DFT results

Within r2SCAN meta-GGA, an Sn atom inserted into amorphous W2C (relaxed from the largest voids, mean over sites) (remark: this method missed its lab check; a learned potential made the glass; an estimate, as the glass settled further at some sites; single hops understate the barrier to diffusion) is found to have an E_sol at the TS of the minimum-barrier hop (vs. bulk Sn) of 5.62 eV.
Within RPBE on r2SCAN geometries, an Ta atom inserted into amorphous Ru70Ta30 (relaxed from the largest voids, mean over sites) (remark: not checked against measurements; a learned potential made the glass; other atoms move most in some hops) is found to have an E_sol at the TS of the minimum-barrier hop (vs. bulk Ta) of 1.46 eV.
Within r2SCAN meta-GGA, an Si atom inserted into amorphous Ta2N (relaxed from the largest voids, mean over sites) (remark: this method missed its lab check; a learned potential made the glass; the glass settled further at some sites; an estimate, as the glass settled further at some sites; single hops understate the barrier to diffusion) is found to have an E_sol at the TS of the minimum-barrier hop (vs. bulk Si) of 1.81 eV.
Within r2SCAN meta-GGA, an Zn atom inserted into amorphous Ru50Ti50 (relaxed from the largest voids, mean over sites) (remark: not checked against measurements; a learned potential made the glass; some hops don't start from their lowest state) is found to have an E_sol at the TS of the minimum-barrier hop (vs. bulk Zn) of 1.23 eV.